Computed values

Bi_Sn in rutile SnO2 (charge 0, spin 1/2, about D2h symmetry) was studied in HSE06, where its total bismuth spin population equals 0.22 electrons, its total oxygen spin population equals 0.74 electrons and its total tin spin population equals 0.04 electrons.